DFT results

AlAuTe₂ (P3̄m1, No. 164) by PBEsol -> DOS within ~0.2 eV of EF 0.358 states/eV per atom, avg. Fermi velocity vF 6.931 10⁵ m/s
Pt₃Ru₅ (P6̄m2, No. 187), biaxial ε∥ = -1%, (0001) plane by r2SCAN -> lattice strain perpendicular to the (0001) planes 0.801 %
W3MoS8 (Imm2), +0.75% biaxial strain in the (010) plane by PET-OMAD-S+D3(BJ) (machine-learned potential) -> mean atomic volume 16.7 Å^3/atom
Mn₂RbKO₃ (R3̄m, No. 166), at 3 GPa by PBE -> mean atomic volume 21.2 Å^3/atom
InScN₂ (R3̄m, No. 166), at 2 GPa by r2SCAN -> mean atomic volume 11.9 Å^3/atom
As2Te2O (R3m) by SevenNet-l3i5+D3(BJ) (machine-learned potential) -> mean atomic volume 20.6 Å^3/atom
L12 Ni₃Ge (Pm3̄m, No. 221), at 4 GPa by SCAN (remark: doubtful) -> DOS within ~0.2 eV of EF 0.485 states/eV per atom
AlGa₂As₂Sb (P3m1, No. 156) by PBEsol -> G_Hill 35.10 GPa, VRH Young's modulus 88.65 GPa, single-crystal elastic constant C11 114.5 GPa, single-crystal elastic constant C12 41.37 GPa, single-crystal elastic constant C13 31.06 GPa, single-crystal elastic constant C33 124.7 GPa